Crystal, Symmetry, experiment, Theory, Remark, Result
BiBr6Cs2Na, "Fm-3m, cubic", -, r²SCAN+rVV10, -, largest principal effective mass of holes 2.35 mₑ; splitting between the top two valence bands at the VBM 0.55 eV; smallest vertical gap to the next band up among states near the conduction band edge 0.91 eV; minimum VB1–VB2 splitting over states near the VBM 0.21 eV; mean effective mass m* of the heavier charge carrier 2.35 mₑ; heavier-to-lighter carrier mean effective mass ratio 5.00
AgO2Y, "R-3m, rhombohedral", -, DFT (r2SCAN), -, largest principal effective mass of holes 2.52 mₑ; splitting between the top two valence bands at the VBM 0.63 eV; smallest vertical gap to the next band up among states near the conduction band edge 3.14 eV; minimum VB1–VB2 splitting over states near the VBM 0.53 eV; energy separation between the CBM and the opposite-spin conduction band edge 0.00 eV; absolute VBM offset between spin channels 0.00 eV
BIn3O6, "R3, rhombohedral", -, DFT (r2SCAN), or more, largest principal effective mass of holes 50 mₑ
InP (indium phosphide), -, hole mass = 0.4 m_e (sphalerite), r²SCAN+rVV10, -, largest principal effective mass of holes 0.47 mₑ; splitting between the top two valence bands at the VBM 0.00 eV; smallest vertical gap to the next band up among states near the conduction band edge 3.20 eV; minimum VB1–VB2 splitting over states near the VBM 0.00 eV; energy separation between the CBM and the opposite-spin conduction band edge 0.00 eV; absolute VBM offset between spin channels 0.00 eV
Bi2Co2NbSc, "I-42d, tetragonal", -, r²SCAN+rVV10, -, largest principal effective mass of holes 3.80 mₑ; splitting between the top two valence bands at the VBM 0.00 eV; smallest vertical gap to the next band up among states near the conduction band edge 0.00 eV; minimum VB1–VB2 splitting over states near the VBM 0.00 eV; mean effective mass m* of the heavier charge carrier 1.89 mₑ; electron–hole directional contrast 1.9
spinel cadmium aluminum selenide, -, -, r²SCAN+rVV10, -, largest principal effective mass of holes 0.62 mₑ; splitting between the top two valence bands at the VBM 0.57 eV; smallest vertical gap to the next band up among states near the conduction band edge 0.07 eV; minimum VB1–VB2 splitting over states near the VBM 0.00 eV; mean effective mass m* of the heavier charge carrier 0.62 mₑ
O4Rb4Ti, "I-4, tetragonal", -, DFT (r2SCAN), -, largest principal effective mass of holes 18.96 mₑ; splitting between the top two valence bands at the VBM 0.06 eV; smallest vertical gap to the next band up among states near the conduction band edge 2.76 eV; minimum VB1–VB2 splitting over states near the VBM 0.00 eV
CaMnSn, "P4/nmm, tetragonal", -, r²SCAN+rVV10, -, largest principal effective mass of holes 8.04 mₑ; splitting between the top two valence bands at the VBM 0.00 eV; smallest vertical gap to the next band up among states near the conduction band edge 0.00 eV; minimum VB1–VB2 splitting over states near the VBM 0.00 eV